Simulation summary

compound, space group, case, theory, remark, formation enthalpy [eV]
In3Ga5As8, Pm, "neutral Ga vacancy (site 5 of 5), 32-atom cell, from the pure elements", MS-PBEl, doubtful: it includes the strain energy of another functional's geometry, 3.0
Hf3TiS5Se3, -, "neutral v(Hf) center (site 2 of 3) in a sheet, 36-atom host supercell, chemical potentials taken from the elemental phases", DFT-PBEsol, -, 7.0
Y5Ag2In, #140, "neutral v(Y) center (14-fold site), 32-atom host supercell, chemical potentials taken from the elemental phases", DFT (LDA), doubtful: it includes the strain energy of another functional's geometry, 1.9
PtPd6Au, P4/mmm, "neutral Pd vacancy (next to 4 Au and 8 Pd), 32-atom cell, from the pure elements", r²SCAN+SOC, doubtful: it includes the strain energy of another functional's geometry, 1.0
Mg2Au, #62, "neutral v(Mg) center (site 1 of 2), supercell of 24 atoms, under magnesium-rich conditions", DFT-PBEsol, -, 1.2
Sr3Pd4Sb4, #47, "neutral Sr(Sb) center (3-fold site), 33-atom host supercell, chemical potentials taken from the elemental phases", TM, doubtful: it includes the strain energy of another functional's geometry, 1.8
NbSiSe, #129, "neutral v(Se) center, 48-atom host supercell, chemical potentials taken from the elemental phases", r²SCAN+SOC, doubtful: it includes the strain energy of another functional's geometry, 2.9
La2Y2Sc2O9, Cm, "neutral O vacancy (site 6 of 9), 30-atom cell, from the pure elements", DFT-PBEsol, -, 6.1
CsRbHgSn, #38, "neutral v(Sn) center (6-fold site), 32-atom host supercell, chemical potentials taken from the elemental phases", DFT (LDA), doubtful: it includes the strain energy of another functional's geometry, 1.5
WCr2, #227, "neutral v(W) center, supercell of 24 atoms, under chromium-rich conditions", DFT-HSE06, doubtful: it includes the strain energy of another functional's geometry, 6.0
YIrZn4, #216, "neutral Ir(Y) center, 24-atom host supercell, chemical potentials taken from the elemental phases", DFT-HSE06, doubtful: it includes the strain energy of another functional's geometry, 3.7
PtSeTe, #164, "neutral Te(Se) center (site 1 of 2), 36-atom host supercell, chemical potentials taken from the elemental phases", MACE-MPA-0 (machine-learned potential), doubtful: it includes the strain energy of another functional's geometry, 0.1
In2Al2AsSb3, #1, "neutral Al(As) center, 32-atom host supercell, chemical potentials taken from the elemental phases", optB88-vdW, doubtful: it includes the strain energy of another functional's geometry, 2.2
InGaTe3, #1, "neutral Ga(In) center, 30-atom host supercell, chemical potentials taken from the elemental phases", DFT (LDA), doubtful: it includes the strain energy of another functional's geometry, 0.1
TiNbSi2As2, #99, "neutral v(Si) center, 24-atom host supercell, chemical potentials taken from the elemental phases", DFT-PBEsol, -, 2.4
Ti5Pt5Ge3Si2, Imm2, "neutral Pt-on-Si antisite, 30-atom cell, from the pure elements", DFT-r2SCAN, -, 2.6
YSc2InN, #123, "neutral Y(Sc) center, 30-atom host supercell, chemical potentials taken from the elemental phases", r²SCAN+SOC, -, 0.3
Pd7Al, Fm-3m, "neutral Pd vacancy (next to 2 Al and 10 Pd), 32-atom cell, Al-rich", mBEEF, doubtful: it includes the strain energy of another functional's geometry, 0.9
RbCuCl3, #139, "neutral Cl(Cu) center (4-fold site), 30-atom host supercell, chemical potentials taken from the elemental phases", DFT-r2SCAN, "doubtful: the cells may be in different spin or electronic states, so their differences needn't come from the stated change", 2.3
La3Y2ScTe6, #12, "neutral Sc(La) center (site 1 of 2), 36-atom host supercell, chemical potentials taken from the elemental phases", TM, doubtful: it includes the strain energy of another functional's geometry, 1.6
Ta2NbVN4, #25, "neutral Nb(V) center, 32-atom host supercell, chemical potentials taken from the elemental phases", DFT-PBEsol, -, -0.1
Mg4Sn3Ge3O16, #156, "neutral v(O) center (next to 3 Ge and 1 Mg), 26-atom host supercell, chemical potentials taken from the elemental phases", DFT-r2SCAN, -, 5.3
ordered Sn0.5Si3.5C, #8, "neutral v(Si) center (site 7 of 7), 30-atom host supercell, chemical potentials taken from the elemental phases", DFT-HSE06, doubtful: it includes the strain energy of another functional's geometry, 2.6
CuF3, -, "neutral v(Cu) center in a sheet, supercell of 32 atoms, under fluorine-rich conditions", r²SCAN+D3(BJ)-ATM, -, 2.1